First-principles data

Task: estimate the r2SCAN+rVV10 result for the band of the bend of SH bonded to Hf (one mode per cell) at the reacting site after the step O-HfI3* + H2S → O-HfI2(SH)* + HI (earlier: HfI4 binds at O-H and loses I as HI) on α-cristobalite SiO$_2$(101) with a single-silanol density of 4.9 nm⁻² (1.6 nm² supercell) (remark: not checked against measurements; the product may have lower forms).
Answer: out-of-plane IR intensity per cell 0.9 km/mol

Q: What does harmonic transition-state theory on r2SCAN+rVV10//rev-vdW-DF2 give for Cl–H bond scission in adsorbed HCl on Ru(0001) with a Cl precoverage of 6.9 × 10^14 cm⁻² (1.02 nm² surface supercell) (remark: the same calculation in rev-vdW-DF2 missed its lab check on clean surfaces' barriers; an adsorbed state may be short-lived; the saddle is mainly another motion than the bond's breaking)?
A: The decadic logarithm of the forward rate coefficient in s⁻¹ at 200 °C is 11.3, the decadic logarithm of the forward rate coefficient in s⁻¹ at 300 °C is 11.5 and the decadic logarithm of the forward rate coefficient in s⁻¹ at 400 °C is 11.7.

Q: What does HSE06 give for a complex of the O self-interstitial and S replacing O (O$_\text{i}$–S$_\text{O}$) in β-Ga$_2$O$_3$ (lowest-energy structure taken separately for each charge) (remark: the pair may not be bound; not checked against measurements)?
A: The lowest principal elastic dipole moment at charge -2 and E$_F$ = E$_v$ (positive sign: defect expands the lattice) is 31.4 eV, the elastic dipole tensor, middle principal component, q = -2, E$_F$ at VBM, positive if the defect expands the lattice is 36.3 eV and the maximum eigenvalue of the elastic dipole tensor P$_{ij}$ for q = -2 and E$_F$ = E$_{VBM}$ (positive = expansive) is 40.5 eV.

Task: estimate the r2SCAN result for an O atom (bonded to 3 In and 1 Ga; 3.98 Å from the defect) at an O vacancy with one H 3.9 Å away (charge -1; as H on metal; the missing O was bonded to 2 Ga and 1 Zn; the metals nearest to the vacant site are Ga at 1.3 Å, Ga at 2.1 Å, In at 2.1 Å, Ga at 3.3 Å and Ga at 3.4 Å) in amorphous In-Ga-Zn oxide (In:Ga:Zn = 1:2:1) (remark: such values missed their lab check; a learned potential made the glass; metals trap two of the electrons, and in HSE06 such forms are almost never as stable as charge +1).
Answer: ¹⁷O NMR quadrupolar coupling parameter C_Q 2.02 MHz and asymmetry parameter η of the electric field gradient tensor 0.69

Q: What does r2SCAN with HSE06 band edges give for Pt replacing Al (Pt$_\text{Al}$) in cubic Ga$_3$AlP$_4$ (P$\bar{4}$3m) (alloy with an ordered atomic arrangement) (remark: a lower state may be missing; a charge may not be stable; such peaks were too low in GaN)?
A: The peak photon energy emitted if electron capture by the 0 charge state is radiative is 1.11 eV.

Q: What does r2SCAN give for a Ga atom (bonded to 5 O; 3.28 Å from the defect) at an O vacancy holding one H (charge +1; as H on metal; the missing O was bonded to 3 In; nearest metals In at 2.0 Å, In at 2.1 Å, In at 2.3 Å, Zn at 2.8 Å and Ga at 3.3 Å) in amorphous mixed oxide of indium, gallium and zinc in the atomic proportions 3:1:1 (remark: such values missed their lab check; a learned potential made the glass; includes a lasting rearrangement of the glass)?
A: The ⁷¹Ga quadrupolar coupling constant C_Q is -9.9 MHz and the asymmetry parameter η of the electric field gradient tensor is 0.75.

Task: estimate the r2SCAN result for Fe_Si at the Si core of the basal-plane 30° Shockley partial dislocation in hexagonal SiC (P6$_3$mc) (4H polytype, Burgers vector 1/3⟨1-100⟩, line along ⟨11-20⟩, glide plane (0001), core structure: glide set, with its core atoms paired along the line, one defect per 12.3 Å of line).
Answer: shortest interatomic distance to Fe at the core in charge state 0 1.90 Å, Löwdin Q(Fe), core site, charge state 0 1.16 e, Hirshfeld-projected atomic moment of iron at the dislocation core for defect charge 0 3.21 Bohr magnetons, distance of the lowest-energy site from the dislocation core centre, charge state 0 0.4 Å and excess Voronoi cell volume in the defect-free core at its preferred segregation site (charge state 0) 11.6 %

Q: What does HSE06 ΔSCF on r2SCAN+rVV10 geometries give for a Cl atom (bonded to Si; 3.8 Å above the adsorbate-free surface's top heavy atom) of intact adsorbed SiCl4 on clean monoclinic ZrO$_2$($\bar{1}$11) slab (surface coverage 0.75 nm⁻²) (remark: not checked against measurements; at best metastable, as a reacted form is lower)?
A: The chemical shift ΔE$_b$ of the chlorine 2p3/2 binding energy relative to chlorine bonded to silicon in SiCl$_4$ vapour is -3.08 eV.

Q: What does r2SCAN+rVV10 give for a single Co atom adsorbed on Cu(100) at a biaxial strain of −3%?
A: The distance to the closest Cu atom at the transition state for the easiest surface hop is 2.31 Å, the transition-state height above the clean surface's topmost atom, for the lowest-barrier hop is 1.86 Å, the q$_{Bader}$ at the saddle point of the easiest hop is 0.17 e and the adatom spin moment magnitude (Hirshfeld) at the lowest-barrier hopping saddle point is 2.16 Bohr magnetons.

Q: What does HISS give for a near-interface Si vacancy, HfO$_2$/SiO$_2$ on (110) Si (depth 4.4 Å into Si measured from interface 1, the upper Si(110) face facing SiO$_2$, site bonded to 4 Si, Fermi energy at the Si VBM, μ_Si referenced to Si) (remark: one site in one model; not checked against measurements)?
A: The formation energy, charge state +2 is 4.06 eV and the formation energy, charge state -1 is 5.26 eV.

Q: What does transition-state theory on RPBE with r2SCAN+rVV10's prefactor give for a single Al adatom at a B step (with a triangular microfacet), with Ni in every second site of its edge, of Al(111) (remark: the same calculation in r2SCAN+rVV10 missed its lab check on barriers; the adatom is metastable, as it's lower once it enters or rearranges the surface; probably depends on the cell's size; the clean slab's structure differs between functionals; the added element's arrangement is assumed; only a scale, as the barrier is under 3 kT)?
A: The Γ$_{ex}$ per path for step descent at 400 °C is 2.4e+11 s⁻¹.

Task: estimate the HISS result for a V_O–H complex near the a-Al$_2$O$_3$/bixbyite In$_2$O$_3$(001) interface (z = 0.0 Å into amorphous Al$_2$O$_3$, with z = 0 at interface 2) (remark: one site in one model; shallow levels aren't counted; the passivant doesn't stay bonded at the defect; includes a wider rearrangement of the stack; its depth differs with its charge).
Answer: stable charge state with the Fermi level at the valence band maximum of bixbyite In$_2$O$_3$ 3 e and lowest-energy charge state when the Fermi level lies at the conduction band edge of bixbyite In$_2$O$_3$ 1 e

Q: What does r2SCAN+rVV10 + harmonic transition-state theory on rescaled r2SCAN geometries and vibrations give for Br migration by the interstitial mechanism in TiAl (P4/mmm) (in the fastest direction, along [001]) (remark: not checked against measurements; run without spin, though r2SCAN would give the crystal moments; most of the impurity would be trapped at vacancies, so a measured diffusivity would be lower)?
A: The log₁₀[D(100 °C)/(m² s⁻¹)] is -29.1, the log₁₀[D(400 °C)/(m² s⁻¹)] is -18.7, the log₁₀[D(800 °C)/(m² s⁻¹)] is -13.9, the diffusion E$_a$ (local Arrhenius slope, 400 °C) is 1.72 eV and the log10 of the diffusion pre-exponential factor D$_0$ (m²/s) at 400 °C is -5.9.

Q: What does PBEsol give for Zn_6 on clean TiN(100) (most stable configuration found, no reaction with the surface) (remark: the same calculation in r2SCAN+rVV10 missed its lab check; a larger cell may hold a lower, longer shape)?
A: The E$_b$ = [n E$_{adatom}$/slab − E$_{cluster}$/slab − (n − 1) E$_{slab}$]/n is 0.63 eV, the binding energy of one atom to the rest of the adsorbed cluster, relative to an isolated adatom (positive if bound) is 1.11 eV, the E$_f$/atom, referenced to the bulk metal is 0.63 eV, the binding energy per atom relative to free atoms (positive = bound) is 0.95 eV, the fragmentation energy, N → 4 + 2 atoms, both fragments adsorbed is 1.34 eV and the fragmentation energy, N → 3 + 3 atoms, both fragments adsorbed is 1.71 eV.

Task: estimate the HSE06 result for Tc on In's site in bixbyite In2O3 (Ia-3) (charge +1, spin 3/2, on the In site with 6 O at a mean 2.18 Å, about S6 symmetry, nucleus: O with 4 In at 2.15 to 2.20 Å, 4.51 Å from the atom with the most spin, mean of 6 alike).
Answer: isotropic hyperfine parameter a for ¹⁷O -0.31 MHz, anisotropic part b of the ¹⁷O hyperfine interaction (A∥ = a$_{iso}$ + 2b) -0.13 MHz, oxygen-17 quadrupole coupling constant (QCC) 1.17 MHz, η$_Q$ 0.35, atomic spin population (Voronoi partitioning) 0.002 electrons and site-projected net spin of p character (PAW sphere) 0.001 electrons

Q: What does RPBE ΔSCF on r2SCAN+rVV10 geometries give for a Ni atom (bonded to 6 C, and to Si and Co of the surface) of intact adsorbed NiCp2 on CoSi$_2$(111) without adsorbates, its outer trilayer consisting of one Co plane between two Si planes (surface coverage 0.91 nm⁻²) (remark: not checked against measurements; partly dissociated, with a bond stretched by over 18%; less sure for a transition metal in a compound)?
A: The Ni 2p3/2 BE shift from Ni with 4 bonded C neighbors in Ni(CO)$_4$ vapor (WF of the adsorbate-free surface added) is -3.70 eV.

Task: estimate the PBEsol on HSE06 geometries result for Os replacing Al (Os$_\text{Al}$) in wurtzite AlN (P6$_3$mc) (charge +3, spin 1, about C3v symmetry, nucleus: Os with 4 N at 1.86 to 1.90 Å, part of the defect and with the most spin).
Answer: atomic spin population (Voronoi partitioning) 1.025 electrons

Q: What does r2SCAN+rVV10 give for a shorted capacitor of tetragonal (P4mm) PbTiO3 (001) between RuO2-ended SrRuO3(001) electrodes (17 cation planes thick, ending in PbO, cubic perovskite SrRuO3 strained to fit the film, abrupt single-domain model, with Ca in place of all the outermost cations at its top interface, polarized toward the top interface) (remark: the same calculation in HSE06 missed its lab check; sensitive to spin; a band edge is near the Fermi level in r2SCAN+rVV10, so carriers may spill into the film)?
A: The electron barrier height for polarization directed away from the interface is 1.30 eV, the Schottky barrier for electrons Φ$_{Bn}$ (P toward the contact) is 0.00 eV, the p-type SBH (polarization away from the interface) is 0.66 eV and the hole injection barrier at the electrode to which the polarization points is 1.96 eV.

Q: What does r2SCAN+rVV10 give for the band of the C-H stretch of CH3 bonded to N (the 3rd highest in wavenumber of 3 such; one mode per cell) at the reacting site after the step N-H* + Hf(NMe2)4 → N-Hf(NMe2)3* + HNMe2 on NH$_2$/NH-terminated amorphous Si$_3$N$_4$ (4.3 NH$_2$/nm², 4.3 NH/nm²) (1.2 nm² supercell) (remark: one small patch, and a learned potential made the glass; the product may have lower forms)?
A: The mean bond distance of the stretching bonds is 1.102 Å and the Cartesian interatomic force constant along the bond is 27.5 eV/Å².

Q: What does HSE06 give for Mn on Ga's site next to a vacancy of Ga in wurtzite GaN (P63mc) (charge -2, spin 3/2, about Cs symmetry, nucleus: Mn with 4 N at 1.72 to 1.99 Å, part of the defect and with the most spin) (remark: transition-metal guests' couplings missed their lab check; may be spin-contaminated; the orbital term is left out, and may be large)?
A: The ⁵⁵Mn isotropic hyperfine coupling constant is -102 MHz and the dipolar part T of the ⁵⁵Mn hyperfine interaction (A∥ = a$_{iso}$ + 2T) is -53.1 MHz.

Q: What does r2SCAN+rVV10 on r2SCAN geometries give for an extra Ge atom in amorphous La2O3 (mean over cells' lowest sites) (remark: not checked against measurements; a learned potential made the glass)?
A: The (2+/4+) CTL above the VBM is 1.59 eV.

Q: What does r2SCAN give for In on Hf's site next to Nb on Hf's site in monoclinic HfO2 (P21/c) (charge 0)?
A: The Bader effective charge of an individual Hf atom at a distance of 4.1 Å from the defect center is 2.65 e and the Bader effective charge of an individual Hf atom at a distance of 4.4 Å from the defect center is 2.65 e.

Q: What does ωB97M-V//r2SCAN+rVV10 give for the reaction Sn(dmae)* + 3 F* → Sn vacancy + SnF3(dmae)(g) (dmae = 2-dimethylaminoethoxide) at a top Sn atom (originally bonded to 6 F) on SnF$_4$ surface with (001) orientation (surface unit cell of 1.65 nm²) (remark: not checked against measurements)?
A: The energy change on desorption of the etch product is 4.93 eV.

Q: What does LC-ωPBE-D3(BJ)/SMD//B3LYP-D4 give for the aqueous cleavage of the Si-C bond of Si(OH)F2-CH2SiH3 (a cluster model of SiC or SiCO) by F⁻ with NH4⁺ (3 further explicit waters, etchant at 1 mol/L, its parts already together, associative path) (remark: this method missed its lab check; the change with temperature is unreliable; B3LYP-D4 and ωB97M-V disagree, so the saddle may be misplaced)?
A: The log10 of the Eyring rate constant per bond (s⁻¹) at 80 °C and 1 M preassociated etchant is -9.9.

Task: estimate the r2SCAN result for Ti-doped β-Ga$_2$O$_3$ (C2/m, 1.67% of Ga sites substituted, 6.3×10²⁰ cm⁻³) (uncharged dopants in a regular array, each next to 6 oxygen atoms, r2SCAN lattice as before doping, SOC ignored) (remark: the same calculation in HSE06 missed its lab check; dopant states pin the Fermi level, so the carrier count is an estimate).
Answer: Burstein–Moss shift of the undoped host at the same electron concentration in the rigid-band approximation 0.319 eV, electron optical mass (pristine host, rigid-band model, same carrier concentration) 0.305 mₑ and bare plasma energy for the same number of electrons in the rigid bands of the undoped host 0.738 eV

Q: What does r2SCAN give for GaAs (F-43m) with Tl replacing 3.12% of the Ga atoms (6.9×10²⁰ cm⁻³) (neutral dopants on a regular lattice, r2SCAN cell of the dopant-free crystal, SOC off) (remark: not checked against measurements)?
A: The number of free carriers per dopant atom in the host bands is 0.00.

Task: estimate the CCSD(T)//ωB97X-D3(BJ) result for the reaction of NbF$_3$I$_2$ with HI to form NbF$_2$I$_3$ and HF in the gas phase (remark: the same calculation in ωB97M-V missed its lab check on transition metals' reaction enthalpies).
Answer: ΔH$_r$(T = 298 K) 16.0 kJ/mol

Task: estimate the harmonic transition-state theory on optB88-vdW//rev-vdW-DF2 result for the reaction Mo(C$_6$H$_6$)$_2$* → Mo(C$_6$H$_6$)* + C$_6$H$_6$* on Si-terminated tetragonal MoSi$_2$(112) precovered with 4.8 CH$_3$ per nm² (1.65 nm² surface supercell) (remark: the same calculation in rev-vdW-DF2 missed its lab check on clean surfaces' barriers; the barrier may be too high, as the path starts above the reactants' lowest state; the layer rearranges into a higher form than its reference, and a lower one may exist; the path may rise further; only an estimate, as no saddle converged; may be too fast, as any rise to the separated fragments isn't counted).
Answer: decadic logarithm of the forward rate coefficient in s⁻¹ at 200 °C 3.1, decadic logarithm of the forward rate coefficient in s⁻¹ at 300 °C 4.6, decadic logarithm of the forward rate coefficient in s⁻¹ at 400 °C 5.6 and log₁₀ of the reaction probability per gas-surface collision at 300 °C, without blocking by the layer -6.2

Task: estimate the HSE06 result for P21/c HfO$_2$ with 3.12% of the cations replaced by Sc and 3.12% by V (σ = 0, single SQS configuration, Hf$_{30}$ScVO$_{64}$).
Answer: one third of the trace of the static dielectric tensor at fixed strain 18.4, smallest principal static relative permittivity, strain-clamped 14.8, intermediate principal static dielectric constant (strain-clamped) 19.0 and largest principal static dielectric constant at fixed strain 21.4

Q: What does r2SCAN+rVV10 give for the reaction Ga-O + CH3OH → Ga-OCH3 + H-O of one molecule with one Ga-O bond in InGaZnO$_4$ glass (representative 1.86 Å Ga–O bond, attacked Ga with 5 O neighbours, leaving O with 2 Ga, 1 In, 1 Zn at 91°, 100°, 158° to the bond) (remark: this method missed its lab check on reaction energies; a learned potential made the glass; other bonds change too; the search is unsure in glasses with a metal; the attacked bond doesn't fully break; includes a lasting rearrangement of the glass)?
A: The Gibbs free energy of reaction at 25 °C with each gas at 1 bar is 2.46 eV, the Gibbs free energy of reaction at 400 °C with each gas at 1 bar is 3.18 eV and the Gibbs free energy of reaction at 900 °C with each gas at 1 bar is 4.09 eV.

Q: What does HSE06 ΔSCF on r2SCAN geometries give for the nearest metal to an H on metal at an O vacancy holding one H (charge +1) in amorphous mixed oxide of indium, gallium and zinc in the atomic proportions 5:1:6 (remark: not checked against measurements; a learned potential made the glass; without the cell's charged background, about 0.2 eV higher per unit of positive charge; some sites include a lasting rearrangement of the glass)?
A: The mean In 3d core-level binding-energy shift over 7 In sites (relative to the In mean in the defect-free film) is 0.18 eV, the In 3d BE shift vs. the defect-free film's In mean (lowest of 7 In sites) is 0.01 eV, the ΔBE(In 3d) relative to the In mean in the defect-free film (max of 7 In sites) is 0.34 eV, the mean Zn 2p core-level binding-energy shift over 8 Zn sites (relative to the Zn mean in the defect-free film) is 0.26 eV, the Zn 2p BE shift vs. the defect-free film's Zn mean (lowest of 8 Zn sites) is 0.05 eV and the ΔBE(Zn 2p) relative to the Zn mean in the defect-free film (max of 8 Zn sites) is 0.42 eV.

Q: What does HSE06 give for a complex of an O vacancy and P replacing Si (V$_\text{O}$–P$_\text{Si}$) in hafnon (HfSiO$_4$) (charge 0, spin 1/2, about Cs symmetry, nucleus: Si with 4 O at 1.62 to 1.63 Å, 3.59 Å from the atom with the most spin) (remark: this charge is never the stable one)?
A: The atomic spin population (Voronoi partitioning) is 0.009 electrons, the net s-electron spin within the atom's projector augmented-wave sphere is 0.004 electrons, the site-projected net spin of p character (PAW sphere) is 0.002 electrons and the d-orbital spin population in the atom's PAW sphere is 0.002 electrons.